Crystal & Symmetry & Functional & Result \\
\hline
K3CdIn3Br8 & R-3m & r2SCAN+rVV10 shifted to the HSE06 gap & long-wavelength index of refraction 1.90; optical dielectric constant 3.61; real refractive index (589 nm) 1.98; Δn(λ → ∞) 0.047; birefringence at 589 nm 0.055; Abbe coefficient 16 \\
Lu2CoB6 & Pbam & DFT (r2SCAN) & mean net atomic charge of Lu from Bader analysis 1.70 e; mean net atomic charge of Co from Bader analysis 0.26 e; mean net atomic charge of B from Bader analysis -0.61 e \\